Calculated properties

r2SCAN meta-GGA run on LaEu3Rh2Si6 (P6/mmm) finished: ΔE_f = -0.82 eV/atom
GGA-PBE run on Ti3Cu (Pm-3n) finished: ΔE_f = -0.07 eV/atom
r2SCAN+rVV10 run on SnCl2 (Pm) finished: ΔE_f = -1.20 eV/atom; vs experimental value: SnCl2 (Pnma): formation enthalpy = -325.1 kJ/mol (298 K)
r2SCAN+rVV10 run on CuSiO2F2 (Imma) finished: ΔE_f = -2.42 eV/atom
r2SCAN meta-GGA run on K4PbO3 (Cc), no spin finished: ΔE_f = -1.33 eV/atom
r2SCAN meta-GGA run on U2Ni3Si (P63/mmc) finished: ΔE_f = -0.47 eV/atom
r2SCAN+U run on MnV4O5 (P-1) finished: ΔE_f = -2.09 eV/atom
r2SCAN meta-GGA run on Rb2NaMoF6 (Fm-3m) finished: ΔE_f = -2.95 eV/atom
r2SCAN meta-GGA run on Cs3AgCd2Sn2 (C2/m), no spin finished: ΔE_f = -0.25 eV/atom
r2SCAN+D4 run on N2Se2S4O4 (P1) finished: ΔE_f = -0.24 eV/atom
DFT-LDA run on RbPt4Tl (Cmmm) finished: ΔE_f = 0.02 eV/atom
r2SCAN meta-GGA run on Co9In2Ga8 (I4/mmm) finished: ΔE_f = -0.11 eV/atom